1. CdCs2Se2O6 [R-3m, #166], (10-10) in-plane biaxial strain of -1.5%: HSE06@PBE theoretical smallest direct gap 5.737 eV
2. hawleyite (cadmium sulfide): GGA-PBEsol bulk modulus 61 GPa; vs experimental value: CdS (wurtzite, P63mc): bulk modulus 62 GPa (298 K)
3. InCa2LiO4 [P4/mmm, #123]: MACE-MPA-0 (machine-learned potential) (remark: without LO-TO splitting) top optical phonon 689 cm-1
4. hafnium tin carbide MAX phase: MACE-MPA-0 (machine-learned potential) volume 17.4 Å³/atom
5. SnMg4SiO8 [P3m1, #156]: rigid-ion Morse (force field) volume 11.7 Å³/atom
6. MoVS2Se2 [P3m1, #156], ε_biax = +1.5% in the (0001) plane, all other strains zero: PBE+D3(BJ) net moment 0.13 μB/atom
7. NiPtTe2 [R3m, #160], (0001) in-plane biaxial strain of +1.6%: AM05 density of states within about 0.2 eV of the Fermi level 0.523 states/eV per atom, mean Fermi velocity 6.706 10⁵ m/s
8. CuBiSeO [P4/nmm, #129], (110) in-plane biaxial strain of -2%: GGA-PBEsol (remark: doubtful: the gap is so narrow that the bands may be inverted) mean electron mass 0.15 m_e
9. CuPt-type In0.5Ga0.5P, (0001) in-plane biaxial strain of -2%: GFN1-xTB (tight binding) volume 23.5 Å³/atom
10. VSeTe [P-3m1, #164]: optB88-vdW density of states at the Fermi level 0.189 states/eV per atom, spin polarisation near the Fermi level -61.86 %, largest spin moment on one atom 0.946 μB
11. Sb6Al2N7P [Cm, #8]: GGA-PBE volume 17.2 Å³/atom
12. Si5C3 [P-43m], -1.5% biaxial strain in the (001) plane: Tersoff (force field) energy relative to the unstrained cell 8.113 meV/atom, mean in-plane stress, positive in tension -7.018 GPa
13. NiFeV6 [Pm-3, #200]: GGA-PBE density of states within about 0.2 eV of the Fermi level 0.873 states/eV per atom
14. Ti2GeO6 [C222, #21]: WC (remark: doubtful) mean electron mass 1.83 m_e
15. Na5In3O4 [C2/m, #12]: GGA-PBEsol density of states within about 0.4 eV of the Fermi level 0.145 states/eV per atom
16. magnesium oxide [P42/mnm, #136], at the lattice parameters of ZnO: PET-OMat-S (machine-learned potential) lowest optical phonon at the zone centre (negative if imaginary) 106.7 cm⁻¹